r2SCAN gives GaIr2La2 (C2/c) an interband ε2 (0.5 eV) of 71, an interband ε2 (0.75 eV) of 46, an interband ε2 (1 eV) of 34, an interband ε2 (1.25 eV) of 31, an interband ε2 (1.5 eV) of 25 and an interband ε2 (2 eV) of 18.
r2SCAN+rVV10 predicts that NpKS3 (Pm-3m) has an interband ε2 (3 eV) of 6.9 and an interband ε2 (5 eV) of 3.4.
r2SCAN+rVV10 gives La2Sb (I4/mmm) an interband ε2 (3 eV) of 10 and an interband ε2 (5 eV) of 8.6.
r2SCAN predicts that BaCu4S4 (I4/m) has an interband ε2 (0.5 eV) of 36, an interband ε2 (0.75 eV) of 14, an interband ε2 (1 eV) of 7.5, an interband ε2 (1.25 eV) of 9.3, an interband ε2 (1.5 eV) of 4.3 and an interband ε2 (2 eV) of 1.1.
r2SCAN+rVV10 gives La4GePS2 (P2/m) an interband ε2 (0.5 eV) of 2.6, an interband ε2 (0.75 eV) of 2.1, an interband ε2 (1 eV) of 4.1, an interband ε2 (1.25 eV) of 7.3, an interband ε2 (1.5 eV) of 7.4 and an interband ε2 (2 eV) of 5.6.
r2SCAN predicts that Pd2CoTi3 (P4/mmm) has an interband ε2 (0.5 eV) of 75, an interband ε2 (0.75 eV) of 55, an interband ε2 (1 eV) of 39, an interband ε2 (1.25 eV) of 29, an interband ε2 (1.5 eV) of 20 and an interband ε2 (2 eV) of 14.
r2SCAN gives Zr3ScC2Te2 (P3m1) an interband ε2 (0.5 eV) of 50, an interband ε2 (0.75 eV) of 33, an interband ε2 (1 eV) of 23, an interband ε2 (1.25 eV) of 21, an interband ε2 (1.5 eV) of 18 and an interband ε2 (2 eV) of 10.
r2SCAN gives ScMg8 (I4/mmm) an interband ε2 (3 eV) of 6.6 and an interband ε2 (5 eV) of 1.1.